Simulation summary

According to PBE0@PBE, CdMgS2 [R3m, No. 160] has a computed largest energy gap near the Fermi level of 3.613 eV and a computed E_LUMO − E_HOMO of 3.613 eV.